## AuInCr4S8 (F-43m, #216)
HSEsol results
largest single-site spin moment (m_max): 2.798 μB